Calculated properties

Task: estimate the ωB97M-V/SMD//B3LYP-D4 result for Si-H oxidation in Si(SiH3)2F-H by H2O2 with NH3 in water (Si cluster model) (multi-step oxidation pathway, 3 extra explicit waters, 1 mol L⁻¹ pre-associated etchant) (remark: this method missed its lab check; probably too high, as this functional overestimates saddles with a long O-O bond).
Answer: overall free-energy barrier ΔG‡ (25 °C, largest climb from the reactants or any earlier minimum) 67.6 kJ/mol and log10 of the reaction rate per bond in 1/s from the Eyring equation at 25 °C with the preassociated etchant complex at 1 M 1.0

Task: estimate the ωB97M-V/C-PCM//B3LYP-D4 result for the wet-etch step in which aqueous OH⁻ and N(CH3)4⁺ together break the Si-N bond of the SiCN model Si(CH2SiH3)(OH)2-NHSiH3 (microsolvated by 3 additional H2O, c(preassociated etchant) = 1 mol/L, associative path) (remark: this method missed its lab check).
Answer: ΔG(separated reactants → product complex) at 25 °C -44.6 kJ/mol